First-principles data

scalar-relativistic r2SCAN predicts that an isolated pair of neutral Ta and Pb atoms (lowest electronic state found, the interaction energy over the bare nuclei's repulsion) (remark: not checked against measurements) has a V(r)/[Z₁Z₂e²/(4πε₀r)] at a separation of 1 Å of 0.00398 and a V(r)/[Z₁Z₂e²/(4πε₀r)] at a separation of 1.1 Å of 0.00281.